Calculations on the intermediate in the aqueous cleavage of the Ga-P bond of Ga(OH)2(H2O)-PH2 (a cluster model of GaP) by water (no further explicit waters, etchant at 1 mol/L, hydrolysis; at this point: with the bond whole and no new group other than water on the metal) with ωB97M-V/SMD//B3LYP-D4 yield a bond order (Wiberg) of the Ga–P linkage to the departing fragment of 0.60, a partial charge on the central Ga from IAO population analysis of 1.23 e and an IAO partial charge of the leaving phosphorus atom of 0.28 e.